DFT results

* tetragonal AuCoBa₂N(100) surface (P4/mmm), terminated by half a plane of BaAu over BaCoN: r²SCAN specific surface energy 0.7 J/m2
* tetragonal Pt₂Hf₂Mg(100) surface (P4/mbm), terminated by Pt over Hf: r²SCAN work function φ 4.3 eV
* monoclinic diarsenic tritelluride(001) surface, terminated by As over Te: r²SCAN+rVV10 specific surface energy 0.3 J/m2
* orthorhombic PtCo(101) surface (Pmma), terminated by Co over Pt: r²SCAN half the trace of the surface stress tensor (tensile positive) 0.9 N/m